formula & symmetry & functional & width of hyperbolic range [eV] & mean interband ε2 from 800 to 2500 nm \\
\hline
Zr12TiZn3 & P4/mmm & r²SCAN & 0.00 & 59 \\